First-principles data

With DFT-PBEsol, we obtain for neutral vanadium on the Ru site in ZnRu2V in P4/mmm, #123 (32-atom cell, chemical potentials of the pure elements) an E_form of 0.55 eV. With vdW-DF, we obtain for the Zn2Ni6Pt (100) surface in C2/m, #12 (t_film = 7.6 Å) an electron work function of 3.85 eV. Calculations on the Zr5C2N3 (110) surface in I4/mmm, #139 (t_film = 9.2 Å) with DFT-r2SCAN yield an E_surf of 1.54 J m⁻². With DFT-HSE06, we obtain for Cd substituting for In in InGaAlN3 in Cc (1 in 6) (remark: doubtful: the k-mesh, or the interpolation on it, may be too coarse) a calculated energy gap between occupied and unoccupied states of 0.000 eV. Calculations on a (100) film of Sc2Pt2Ga (about 8 Å thick (on the ordered crystal's own axes), with Sn for the outermost Ga) with optPBE-vdW yield an electron work function of 4.41 eV. With DFT-r2SCAN, we obtain for Sn17GaAg9 in I4mm, #107 a lattice constant a of 9.475 Å and a cell parameter along the c axis of 14.13 Å. With DFT-HSE06, we obtain for Mo3N2 in R-3c, #167 a D(E) averaged from about 0.2 eV below to about 0.2 eV above E_F of 0.449 states/eV per atom. Calculations on Ga2BP3 in P3m1 with PET-OMat-S (machine-learned potential) (remark: without LO-TO splitting) yield a highest-frequency Γ mode without LO–TO splitting of 711 cm⁻¹. Calculations on Sb substituting for Se (site 4 of 7) in Hf2Zr3Se7Te3 in P1 (1 in 14) with DFT-r2SCAN (remark: doubtful: it includes the strain energy of another functional's geometry) yield a ΔE_sub of 2.56 eV. Calculations on a neutral C monovacancy (VC) in Ti3MgC in Pm-3m, #221 (40-atom cell, chemical potentials of the pure elements) with DFT-PBEsol yield an E_form of 2.84 eV. With DFT-PBEsol, we obtain for a Zn dopant on a Ni site (ZnNi) in Ni2LaMgSi2 in C2/m, #12 (site fraction 1/8) a D(E) averaged from about 0.4 eV below to about 0.4 eV above E_F of 0.570 states/eV per atom. Calculations on a neutral As monovacancy (VAs) (site 3 of 3) in AlGa7N5As3 in Cm, #8 (32 atoms/cell) with BEEF-vdW yield a D(E) averaged from about 0.4 eV below to about 0.4 eV above E_F of 0.132 states/eV per atom.